Simulation summary

Compound  Case  Method  Remark  Dissociation energy (T = 0 K) [eV]
gas-phase dissociation of the weakly bound complex CHCl2I⁻ into CHCl2 and I⁻  -  ωB97M-V//ωB97X-D3(BJ)  not checked against measurements  0.40
breakup of the free negative ion Ir(O)H2⁻ into Ir(O)H and H⁻ fragments  -  ωB97M-V//ωB97X-D3(BJ)  not checked against measurements  4.35
gas-phase dissociation CH2ClCH2Cl⁻ (in loosely held pieces) → CH2Cl⁻ + CH2Cl  parent molecule: 1,2-dichloroethane  ωB97M-V//ωB97X-D3(BJ)  not checked against measurements  3.53
gas-phase dissociation TiF4(PMe3)⁻ → TiF4⁻ + PMe3  -  ωB97M-V//ωB97X-D3(BJ)  not checked against measurements  0.21
dissociation of gaseous SiHFI2⁺ into SiHI2 and F⁺  -  ωB97M-V//ωB97X-D3(BJ)  not checked against measurements  14.24
the gas-phase dissociation Mo(NtBu)(NH2)⁻ → Mo(NtBu) + NH2⁻  -  ωB97M-V//ωB97X-D3(BJ)  not checked against measurements; a ground state's spin is unsure  4.20
gas-phase dissociation Sn(NEtMe)2⁺ → Sn(NEtMe)⁺ + NEtMe  -  ωB97M-V//ωB97X-D3(BJ)  not checked against measurements  1.64
breakup of the free negative ion CrCl3⁻ into CrCl2 and Cl⁻ fragments  -  ωB97M-V//ωB97X-D3(BJ)  not checked against measurements  3.09
the gas-phase dissociation BMeI⁺ → BMe⁺ + I  -  ωB97M-V//ωB97X-D3(BJ)  not checked against measurements  4.66
breakup of the free negative ion SbF2⁻ into SbF and F⁻ fragments  -  ωB97M-V//ωB97X-D3(BJ)  not checked against measurements  2.58
CF2CH2OH⁺ + F dissociation pathway of isolated CF3CH2OH⁺  parent molecule: 2,2,2-trifluoroethanol  ωB97M-V//ωB97X-D3(BJ)  not checked against measurements  2.26
the gas-phase dissociation Mn(CO)⁺ → Mn + CO⁺  -  ωB97M-V//ωB97X-D3(BJ)  not checked against measurements  7.10